Computed values

We ran ωB97M-V/SMD//B3LYP-D4 on the aqueous cleavage of the Si-N bond of Si(OPO(OH)2)(OH)2-NHSiH3 (a cluster model of nitride in phosphoric acid) by OH⁻ with N(CH3)4⁺ (3 further explicit waters, etchant at 1 mol/L, its parts already together, associative path) (remark: this method missed its lab check; ωB97M-V's Si-N barriers are far below those from measured etch rates) and found that its gas-phase ΔEel part of the activation Gibbs energy at 25 °C is 147.0 kJ/mol, its continuum solvation contribution to the Gibbs energy of activation at 25 °C is -95.2 kJ/mol, its zero-point correction to the Gibbs free energy barrier at 25 °C is 4.4 kJ/mol, its thermal correction to ΔH‡ at 25 °C (ZPE not included) is -3.8 kJ/mol and its entropy correction (-TΔS) to the Gibbs activation energy at 25 °C is 8.1 kJ/mol.

When the wet-etch step in which H3PO4 in water breaks the Ti-O bond of the TiO2 cluster model Ti(OH)3-OTi(OH)3 (no further explicit waters, etchant at 1 mol/L, a path on which the metal first binds the new group) is calculated with ωB97M-V/SMD//B3LYP-D4 (remark: this method missed its lab check; the metal has fewer neighbors than in many solids, so may react far more easily than its film; the metal may hold too few waters; ωB97M-V's barriers on metals are below measured ones; forms with a further bridge, which can be much lower, were left out), the gas-phase ΔEel part of the activation Gibbs energy at 25 °C is 0.9 kJ/mol, the continuum solvation contribution to the Gibbs energy of activation at 25 °C is 57.7 kJ/mol, the zero-point correction to the Gibbs free energy barrier at 25 °C is -2.7 kJ/mol, the thermal correction to ΔH‡ at 25 °C (ZPE not included) is -3.4 kJ/mol and the entropy correction (-TΔS) to the Gibbs activation energy at 25 °C is 6.0 kJ/mol.